Simulation summary

## CuAu3 (space group Pm-3m, no. 221), (111) surface, 11.5 Å thick film
DFT (PBEsol) results
surface energy σ: 1.09 J m-2

## β-Ga2O3 (space group C2/m), (100) surface, 12.1 Å film
DFT-LDA results
remark: doubtful: it includes the strain energy of another functional's geometry
surface energy σ: 0.83 J m-2

## Ni2Fe (space group Pmmm, no. 47), (110) surface, 8.1 Å thick film
DFT (PBEsol) results
surface energy σ: 2.35 J m-2

## Al7Ni (space group P-6m2, no. 187), (11-20) surface, 7.1 Å thick film
DFT (PBE) results
remark: doubtful: it includes the strain energy of another functional's geometry
surface energy σ: 1.03 J m-2

## CoFe (space group Cmmm), (100) surface, 5.6 Å film
DFT (PBEsol) results
surface energy σ: 2.88 J m-2

## Au4Ag (space group C2/m), (001) surface, 18.4 Å film
DFT (PBE) results
remark: doubtful: it includes the strain energy of another functional's geometry
surface energy σ: 0.83 J m-2

## NiFeB2 (space group P21/m, no. 11), (010) surface, 9.0 Å thick film
revPBE results
remark: doubtful: it includes the strain energy of another functional's geometry
surface energy σ: 2.70 J m-2

## Al2La2I (space group P63/mmc, no. 194), (11-20) surface, 4.4 Å thick film
PET-OMAD-S (machine-learned potential) results
surface energy σ: 0.77 J m-2

## InAlN2 (space group Pna21), (100) surface, 8.6 Å film
PBE+D3(BJ) results
remark: doubtful: it includes the strain energy of another functional's geometry
surface energy σ: 2.01 J m-2

## alpha-molybdenum digermanide, (100) surface, 12.6 Å thick film
PET-OMat-S (machine-learned potential) results
surface energy σ: 1.43 J m-2

## Hf2N2Se (space group P-3m1, no. 164), (10-11) surface, 8.4 Å thick film
r2SCAN meta-GGA results
surface energy σ: 2.22 J m-2

## AgRu3 (space group P4/mmm, no. 123), (110) surface, 7.6 Å thick film
MACE-MPA-0 (machine-learned potential) results
surface energy σ: 1.99 J m-2

## ordered CuIn0.5Al1.5 (space group Fmm2, no. 42), (110) surface, 4.4 Å thick film
DFT (PBE) results
surface energy σ: 0.87 J m-2

## Cu4Au (space group R-3m, no. 166), (10-11) surface, 6.9 Å thick film
r²SCAN+rVV10 results
remark: doubtful: it includes the strain energy of another functional's geometry
surface energy σ: 1.55 J m-2
experimental value: Cu0.8Au0.2 (alloy): mean surface energy 1.16 J/m² (1123 K)

## ordered In0.4Ga0.6P0.2As0.8 (space group I-4m2, no. 119), (100) surface, 6.1 Å thick film
DFT (PBEsol) results
surface energy σ: 0.69 J m-2

## CoNiGeSi (space group Pmc21), (010) surface, 5.8 Å film
SevenNet-0 (machine-learned potential) results
surface energy σ: 1.68 J m-2

## magnesium tantalate (space group P42/mnm, no. 136), (001) surface, 18.4 Å thick film
CHGNet 0.3.0 (machine-learned potential) results
surface energy σ: 1.57 J m-2

## HfMoO5 (space group Cm), (010) surface, 9.6 Å film
r2SCAN meta-GGA results
surface energy σ: 0.37 J m-2

## ordered Sn0.5Ge0.5Se (space group R3m, no. 160), (11-20) surface, 6.2 Å thick film
SevenNet-l3i5 (machine-learned potential) results
surface energy σ: 0.37 J m-2

## VO2(B) (space group C2/m), (100) surface, 5.7 Å film
r2SCAN meta-GGA results
remark: doubtful: it includes the strain energy of another functional's geometry
surface energy σ: 0.37 J m-2

## Al5Ag (space group C2/m, no. 12), (100) surface, 7.1 Å thick film
DFT (PBE) results
surface energy σ: 0.80 J m-2

## cubic indium phosphide (space group F-43m, no. 216), (110) surface, 10.5 Å thick film
SevenNet-l3i5 (machine-learned potential) results
surface energy σ: 0.57 J m-2
experimental value: surface energy 0.86 J/m² ((110) face, fracture surface energy)

## NiCo2Si6 (space group Immm, no. 71), (100) surface, 3.8 Å thick film
DFT (PBE) results
remark: doubtful: it includes the strain energy of another functional's geometry
surface energy σ: 1.53 J m-2

## AlAgCu2Li4 (space group R-3m, no. 166), (11-20) surface, 10.6 Å thick film
DFT (PBEsol) results
surface energy σ: 0.79 J m-2